Calculated properties

HSE06 on r²SCAN geometries run on amorphous phase of In-Ga-Zn-O with 2:1:2 cation stoichiometry, nearest metal to an H on metal at an O vacancy holding one H (charge +1) (remark: such values missed their lab check; a learned potential made the glass) finished: size of the quadrupole coupling C_Q of ⁷¹Ga (mean over 6 sites where that is Ga) = 16.6 MHz, size of the quadrupole coupling C_Q of ⁷¹Ga (lowest of 6 sites where that is Ga) = 7.5 MHz, size of the quadrupole coupling C_Q of ⁷¹Ga (highest of 6 sites where that is Ga) = 26.6 MHz, scatter (1σ) of the size of the quadrupole coupling C_Q of ⁷¹Ga (over 6 sites where that is Ga) = 6.6 MHz
r2SCAN run on amorphous phase of In-Ga-Zn-O with 1:3:2 cation stoichiometry, O atom (bonded to 2 Ga and 1 Zn at 1.83 to 1.93 Å), defect-free, quenched sample 2 (remark: such values missed their lab check; a learned potential made the glass) finished: quadrupole coupling C_Q of ¹⁷O = 5.12 MHz, field-gradient asymmetry η = 0.42